Calculated properties

non-crystalline InGaZnO₄ formed by cooling at 3 kelvin per picosecond, O atom (bonded to 2 In and 2 Ga; 3.04 Å from the defect) at interstitial H (charge -1; as H on metal; nearest metals Ga at 1.6 Å, Zn at 1.8 Å, Zn at 2.5 Å, Ga at 2.6 Å and Zn at 2.7 Å) by r2SCAN meta-GGA (remark: not checked against measurements; a learned potential made the glass; usually not the lowest form at this charge; without the cell's charged background, about 0.2 eV higher per unit of positive charge; with the core hole its sign may differ) => initial-state O 1s binding energy relative to the average for oxygen in the defect-free film 0.17 eV, initial-state chemical shift of the O 1s XPS binding energy from the same atom's defect-free value 0.07 eV
pristine Ru(0001), surface Ru atom (bonded to 9 Ru, and to Mo of the adsorbate; 0.1 Å above the adsorbate-free surface's top heavy atom) beside the adsorbed product of the step MoF6 → MoF5* + F*, coverage 0.99 × 10¹⁴ cm⁻² by PBEsol ΔSCF on r2SCAN+rVV10 geometries (remark: its lab check passed, but had no case like this; the product may have lower forms) => Fermi-referenced Ru 3d5/2 XPS binding energy calibrated to a single measured peak 279.92 eV, ΔBE(Ru 3d5/2) vs. the substrate peak -0.07 eV
α-cristobalite SiO2(101) with 4.9 F per nm², ligand transfer F* + BBr3 → Br* + BFBr2, which hands Br to a top Si atom (originally bonded to 3 O and 1 F), 1.63 nm² cell by transition-state theory on RPBE//r2SCAN+rVV10 (remark: r2SCAN+rVV10 missed its lab check on barriers) => log10 of the rate per empty site in s⁻¹ for gas-phase reactant at 1 Torr crossing the barrier at 150 °C -21.9, log10 of the rate per empty site in s⁻¹ for gas-phase reactant at 1 Torr crossing the barrier at 250 °C -17.7, log10 of the rate per empty site in s⁻¹ for gas-phase reactant at 1 Torr crossing the barrier at 350 °C -14.7
amorphous HfO₂ bearing 6.7 OH groups per square nanometer, O atom (bonded to H and C; donating an H bond to O) of intact adsorbed EtCOOH, coverage 0.84 × 10¹⁴ cm⁻² by r2SCAN ΔSCF on r2SCAN+rVV10 geometries (remark: its lab check passed, but had no case like this; one small patch, and a learned potential made the glass) => O 1s core ionization energy (relative to the vacuum level of the surface with no adsorbate, calibrated using one experimental peak) 538.28 eV, ΔBE(O 1s) vs. the substrate peak 3.93 eV, initial-state term of ΔEB(O 1s) relative to the substrate line 2.58 eV, final-state term of ΔEB(O 1s) relative to the substrate peak 1.35 eV